Simulation summary

Formula  Symmetry  System  Functional  Remark  Result
Al2S3  C2/m, monoclinic  neutral antisite aluminum on the sulfur sublattice (Al_S) (site 3 of 3), 60-atom supercell  vdW-DF2  -  net spin magnetic moment per cell 1.005 μ_B; maximum site-projected spin moment 0.081 μ_B
ordered Pb4CdSe0.5S2.5Te2  Cm, monoclinic  -  SevenNet-0 (machine-learned potential)  -  mean atomic volume 29 Å³ per atom
Lu2Sc2CS3  Cmmm, orthorhombic  -  r²SCAN  -  density 6.441 g/cc; mean NN distance 2.501 Å; cell parameter a 7.491 Å; lattice parameter b 10.37 Å; unit-cell parameter c 3.639 Å; mean interatomic distance between scandium and its 6 nearest neighbouring atoms 2.616 Å
TiAl2  Pmmn, orthorhombic  -  r2SCAN+rVV10  -  DOS within ~0.2 eV of E_F 0.632 states/eV per atom
SrOs2O6  P-31m, trigonal  (11-20) facet, 10.6 Å thick film  HISS+SOC  doubtful: it includes the strain energy of another functional's geometry  surface energy γ 0.4 J m-2
La2GeI2  P-3m1  sheet, 2 layers  rVV10  doubtful  orientationally averaged effective hole mass (harmonic average) 0.319 mₑ
ordered In0.5Ga0.5N  Pm, monoclinic  substitutional cadmium on the gallium site (Cd_Ga) (site 2 of 3), sublattice concentration 1/6  r²SCAN  -  substitution energy 3.4 eV
Mg5Zr4  -  (101)-oriented film, ~8 Å thick ({103} of the parent tetragonal lattice), outermost Mg replaced by In  r²SCAN  -  DOS within ~0.2 eV of E_F 0.760 states/eV per atom